Computed values

Compound & System & Theory & Remark & Result \\
\hline
Ru(0001), with a quarter layer of O in hcp hollows (2×2) & F atom (bonded to 2 Ru of the surface) of reacted CF2 (split into CF (on Ru) and F (on Ru)), coverage 0.99 per nm² & r²SCAN ΔSCF on r²SCAN+rVV10 geometries & not checked against measurements; other products may be lower & core-level F 1s binding-energy shift (relative to F bonded to C in gaseous CF2, after adding the adsorbate-free surface's work function) -7.47 eV; initial-state part of the F 1s shift (relative to F bonded to C in gaseous CF2, after adding the adsorbate-free surface's work function) -2.64 eV; final-state (screening) part of the F 1s shift (relative to F bonded to C in gaseous CF2, after adding the adsorbate-free surface's work function) -4.83 eV \\
free pair of neutral oxygen and selenium atoms & classical trajectories on the repulsive branch of the lowest potential curve found, at the stated c.m. energy & scalar-relativistic CCSD(T) & not checked against measurements & momentum-transfer cross section (at 100 eV) 2.50 Å²; momentum-transfer cross section (at 300 eV) 1.50 Å²; momentum-transfer cross section (at 1000 eV) 0.701 Å²; momentum-transfer cross section (at 3000 eV) 0.313 Å² \\
amorphous In-Zn mixed oxide with a molar In-to-Zn ratio of 1:2 & O atom (bonded to 1 In and 3 Zn; 2.52 Å from the defect) at an O vacancy holding two H (charge 0; as two H on metals; the missing O was bonded to 2 In and 2 Zn; nearest metals Zn at 1.9 Å, In at 2.1 Å, In at 2.2 Å, Zn at 3.0 Å and Zn at 3.3 Å) & LAK on r²SCAN geometries & such values missed their lab check; a learned potential made the glass & quadrupole coupling C_Q of ¹⁷O -1.96 MHz \\
amorphous In-Zn mixed oxide with a molar In-to-Zn ratio of 1:1 & O atom (bonded to 4 Zn; 3.46 Å from the defect) at an O vacancy (charge 0; the missing O was bonded to 3 In and 1 Zn; nearest metals Zn at 1.8 Å, In at 2.0 Å, In at 2.5 Å, In at 2.7 Å and Zn at 2.8 Å) & r2SCAN & not checked against measurements; a learned potential made the glass; with the core hole its sign may differ & initial-state O 1s binding-energy shift (relative to its element's mean in the defect-free film) -0.24 eV; initial-state O 1s binding-energy shift (relative to the same atom without the defect) 0.04 eV \\